Computed values

[DFT-r2SCAN] Ca3Au (space group Pnma), (101) surface: specific surface energy = 0.6 J/m²
[r2SCAN+rVV10] ordered Cd0.5Zn0.5Se (space group No. 115): mass density = 5.52 g cm⁻³, formation energy with respect to competing phases = 14 meV atom⁻¹, cohesive energy (E_coh) = 2.87 eV/atom
[r2SCAN+rVV10] Ag1 Al1 Sn1 Te4 (space group No. 82): volume per atom = 33 A^3/atom
[r2SCANh] In4 S2 Se3 (space group No. 12): volume per atom = 25 A^3/atom
[RPBE] Hf2 N3 Y1 (space group No. 12): RPBE adsorption energy of C = 2.73 eV
[BEEF-vdW, on RPBE's structures] Au2 In1 Th2 (space group No. 127), (201) slab: H adsorption energy (BEEF-vdW) = -0.59 eV, adsorption energy ΔE_ads of CO calculated with the BEEF-vdW functional = -1.89 eV, BEEF-vdW adsorption energy of H relative to that of CO = 1.30 eV
[DFT-r2SCAN] Bi1 Ca2 O6 Y1 (space group No. 14): volume per atom = 14 A^3/atom
[DFT-HSE06] Mn3 Ni2 O8 (space group No. 12): calculated smallest direct band-gap energy Eg,dir = 3.27 eV, mass density = 5.29 g cm⁻³, formation energy with respect to competing phases = 19 meV atom⁻¹